With r2SCAN+rVV10, we obtain for MnSb4Se7 (space group Cm) a selenium 4p band centre (filled states only, valence band top at zero) of -2.97 eV.